When Ca$_{3}$Ga$_{2}$O$_{6}$ [R-3c] is calculated with SevenNet-0+D3(BJ) (machine-learned potential), the c$_{44}$ is 23.24 GPa and the ν (Hill average) is 0.392.
We ran SevenNet-0 (machine-learned potential) on SrIr$_{3}$Al$_{2}$ [P6/mmm] and found that its c$_{44}$ is 35.78 GPa, its ν (Hill average) is 0.357, its aggregate compressional wave velocity V$_{P}$ is 3.872 km/s, its v$_{t}$ (polycrystal) is 1.827 km/s and its Θ$_{D}$ (elastic) is 232.6 K.
When Pt$_{8}$Sn [I4/mmm] is calculated with PET-OMat-S (machine-learned potential), the c$_{44}$ is 55.38 GPa, the ν (Hill average) is 0.419, the aggregate compressional wave velocity V$_{P}$ is 3.750 km/s, the v$_{t}$ (polycrystal) is 1.397 km/s and the Θ$_{D}$ (elastic) is 187.1 K.
We ran PET-OMat-S (machine-learned potential) on Ti$_{2}$Ni$_{4}$SnGa [P4/mmm] and found that its c$_{44}$ is 42.32 GPa, its ν (Hill average) is 0.382, its aggregate compressional wave velocity V$_{P}$ is 5.050 km/s, its v$_{t}$ (polycrystal) is 2.205 km/s and its Θ$_{D}$ (elastic) is 309.4 K.